| compound | symmetry | expt. | functional | result |
|---|---|---|---|---|
| Li2MgHgSb2 | I-42d, No. 122 | - | r²SCAN | effective hole mass m_h* along the direction of largest mass 0.37 mₑ; DOS effective mass m_d* for holes 0.68 mₑ; VB1–VB2 splitting at the VBM 0.04 eV; closest approach in energy of the top valence band to the next lower band around the VBM 0.00 eV |
| InTeI | P21/c | - | r²SCAN | effective hole mass m_h* along the direction of largest mass 3.29 mₑ; VB1–VB2 splitting at the VBM 0.08 eV; smallest vertical gap to the next band up among states near the conduction band edge 0.08 eV; closest approach in energy of the top valence band to the next lower band around the VBM 0.00 eV; electron effective mass averaged in the layer plane from r2SCAN 0.72 mₑ |
| chalcopyrite ZnGeN2 | - | - | r²SCAN | effective hole mass m_h* along the direction of largest mass 1.07 mₑ; VB1–VB2 splitting at the VBM 0.17 eV; smallest vertical gap to the next band up among states near the conduction band edge 1.55 eV; closest approach in energy of the top valence band to the next lower band around the VBM 0.09 eV |
| LiCaFeAs2 | P2_1/c, No. 14 | - | r²SCAN | effective hole mass m_h* along the direction of largest mass 3.14 mₑ; VB1–VB2 splitting at the VBM 0.17 eV; smallest vertical gap to the next band up among states near the conduction band edge 0.03 eV; closest approach in energy of the top valence band to the next lower band around the VBM 0.00 eV; abs(E_c↑ − E_c↓) 0.00 eV; energy separation between the VBM and the opposite-spin valence band edge 0.00 eV |
| RbMnBi | P4/nmm, No. 129 | - | r²SCAN+rVV10 | effective hole mass m_h* along the direction of largest mass 21 mₑ; VB1–VB2 splitting at the VBM 0.00 eV; smallest vertical gap to the next band up among states near the conduction band edge 0.52 eV; closest approach in energy of the top valence band to the next lower band around the VBM 0.00 eV |
| Tl2PbSe2 | R-3m, No. 166 | - | r²SCAN+rVV10 | effective hole mass m_h* along the direction of largest mass 0.15 mₑ; VB1–VB2 splitting at the VBM 1.71 eV; smallest vertical gap to the next band up among states near the conduction band edge 0.80 eV; closest approach in energy of the top valence band to the next lower band around the VBM 1.55 eV; abs(E_c↑ − E_c↓) 0.00 eV; energy separation between the VBM and the opposite-spin valence band edge 0.00 eV |
| Pb2In2IBr5 | P1, No. 1 | - | r²SCAN | effective hole mass m_h* along the direction of largest mass 2.60 mₑ; VB1–VB2 splitting at the VBM 0.46 eV; average effective mass of the heavier carrier 0.91 mₑ; mean effective mass ratio max(m_e*, m_h*)/min(m_e*, m_h*) 1.34 |
| NiCr2S4 | C2/m, No. 12 | - | r²SCAN | effective hole mass m_h* along the direction of largest mass 3.80 mₑ; VB1–VB2 splitting at the VBM 0.25 eV; smallest vertical gap to the next band up among states near the conduction band edge 0.27 eV; closest approach in energy of the top valence band to the next lower band around the VBM 0.10 eV |
| rhombohedral perovskite LaAlO3 | - | - | r²SCAN | effective hole mass m_h* along the direction of largest mass 1.91 mₑ; VB1–VB2 splitting at the VBM 0.96 eV; smallest vertical gap to the next band up among states near the conduction band edge 0.00 eV; closest approach in energy of the top valence band to the next lower band around the VBM 0.01 eV; abs(E_c↑ − E_c↓) 0.00 eV; energy separation between the VBM and the opposite-spin valence band edge 0.00 eV |
| laurionite-type Pb(OH)I | - | - | r²SCAN+rVV10 | effective hole mass m_h* along the direction of largest mass 2.56 mₑ; VB1–VB2 splitting at the VBM 0.29 eV; smallest vertical gap to the next band up among states near the conduction band edge 0.00 eV; closest approach in energy of the top valence band to the next lower band around the VBM 0.00 eV |
| AcSI | P4/nmm, No. 129 | - | r²SCAN | effective hole mass m_h* along the direction of largest mass 6.98 mₑ; DOS effective mass m_d* for holes 5.17 mₑ; VB1–VB2 splitting at the VBM 0.00 eV; closest approach in energy of the top valence band to the next lower band around the VBM 0.00 eV |
| Pb3GeTe4 | R3m, No. 160 | - | r²SCAN+rVV10 | effective hole mass m_h* along the direction of largest mass 0.47 mₑ; VB1–VB2 splitting at the VBM 0.10 eV; smallest vertical gap to the next band up among states near the conduction band edge 0.11 eV; closest approach in energy of the top valence band to the next lower band around the VBM 0.07 eV; hole Fermi surface complexity factor 1.7 |
| AgNbO3 | Pm-3m | - | r²SCAN | effective hole mass m_h* along the direction of largest mass 1.85 mₑ; VB1–VB2 splitting at the VBM 0.58 eV; smallest vertical gap to the next band up among states near the conduction band edge 0.85 eV; closest approach in energy of the top valence band to the next lower band around the VBM 0.33 eV; electron Fermi surface complexity factor 8.2 |
| Ba2TiSnO6 | Fm-3m, No. 225 | - | r²SCAN+rVV10 | effective hole mass m_h* along the direction of largest mass 1.90 mₑ; VB1–VB2 splitting at the VBM 0.00 eV; smallest vertical gap to the next band up among states near the conduction band edge 0.00 eV; closest approach in energy of the top valence band to the next lower band around the VBM 0.00 eV; average effective mass of the heavier carrier 3.58 mₑ; mean effective mass ratio max(m_e*, m_h*)/min(m_e*, m_h*) 1.89 |
| ordered Mg0.5Zn0.5O | R-3m, No. 166 | - | r²SCAN | effective hole mass m_h* along the direction of largest mass 2.555 mₑ; VB1–VB2 splitting at the VBM 0.00 eV |
| Pb2Si5N8 | Pmn2_1, No. 31 | - | r²SCAN | effective hole mass m_h* along the direction of largest mass 3.63 mₑ; VB1–VB2 splitting at the VBM 0.23 eV; smallest vertical gap to the next band up among states near the conduction band edge 0.07 eV; closest approach in energy of the top valence band to the next lower band around the VBM 0.00 eV; abs(E_c↑ − E_c↓) 0.00 eV; energy separation between the VBM and the opposite-spin valence band edge 0.00 eV |
| Sr2GaNbO6 | I4/m | - | r²SCAN+rVV10 | effective hole mass m_h* along the direction of largest mass 2.70 mₑ; VB1–VB2 splitting at the VBM 0.00 eV; smallest vertical gap to the next band up among states near the conduction band edge 0.00 eV; closest approach in energy of the top valence band to the next lower band around the VBM 0.00 eV; abs(E_c↑ − E_c↓) 0.00 eV; energy separation between the VBM and the opposite-spin valence band edge 0.00 eV |
| cotunnite-type PbBr2 | Pnma, No. 62 | - | r²SCAN | effective hole mass m_h* along the direction of largest mass 3.11 mₑ; VB1–VB2 splitting at the VBM 0.08 eV; smallest vertical gap to the next band up among states near the conduction band edge 0.00 eV; closest approach in energy of the top valence band to the next lower band around the VBM 0.00 eV; mean m* of the heavier charge carrier (r²SCAN) 1.85 mₑ; r2SCAN ratio of the larger to the smaller of the average electron and hole effective masses 2.38 |
| GaSn2Br4Cl | I4/mcm, No. 140 | - | r²SCAN | effective hole mass m_h* along the direction of largest mass 2.33 mₑ; DOS effective mass m_d* for holes 5.65 mₑ; VB1–VB2 splitting at the VBM 0.14 eV; closest approach in energy of the top valence band to the next lower band around the VBM 0.00 eV; mean effective mass ratio max(m_e*, m_h*)/min(m_e*, m_h*) 2.51; average effective mass of the heavier carrier 1.97 mₑ |
| Sc2Pt2SnTe | P-4m2, No. 115 | - | r²SCAN | effective hole mass m_h* along the direction of largest mass 0.50 mₑ; VB1–VB2 splitting at the VBM 0.00 eV; smallest vertical gap to the next band up among states near the conduction band edge 0.05 eV; closest approach in energy of the top valence band to the next lower band around the VBM 0.00 eV; mean m* of the heavier charge carrier (r²SCAN) 0.80 mₑ; contrast in directionality between electrons and holes from r²SCAN 8.5 |
| In2Te2S | Cc, No. 9 | - | r²SCAN+rVV10 | effective hole mass m_h* along the direction of largest mass 3.56 mₑ; VB1–VB2 splitting at the VBM 0.10 eV; smallest vertical gap to the next band up among states near the conduction band edge 0.13 eV; closest approach in energy of the top valence band to the next lower band around the VBM 0.04 eV; abs(E_c↑ − E_c↓) 0.00 eV; energy separation between the VBM and the opposite-spin valence band edge 0.00 eV |
| NiAs-type MnSe | - | - | r²SCAN | effective hole mass m_h* along the direction of largest mass 0.66 mₑ; VB1–VB2 splitting at the VBM 0.00 eV; smallest vertical gap to the next band up among states near the conduction band edge 1.04 eV; closest approach in energy of the top valence band to the next lower band around the VBM 0.00 eV |
| Li2Ba3CuAs3 | P-6m2, No. 187 | - | r²SCAN+rVV10 | effective hole mass m_h* along the direction of largest mass 6.67 mₑ; VB1–VB2 splitting at the VBM 0.00 eV; smallest vertical gap to the next band up among states near the conduction band edge 0.01 eV; closest approach in energy of the top valence band to the next lower band around the VBM 0.00 eV; average effective mass of the heavier carrier 0.80 mₑ; contrast in directionality between electrons and holes 2.9 |
| PbS | Cmcm, No. 63 | PbS (Fm-3m): hole mass 0.1 m_e | r²SCAN+rVV10 | effective hole mass m_h* along the direction of largest mass 1.87 mₑ; VB1–VB2 splitting at the VBM 0.77 eV; smallest vertical gap to the next band up among states near the conduction band edge 2.00 eV; closest approach in energy of the top valence band to the next lower band around the VBM 0.54 eV |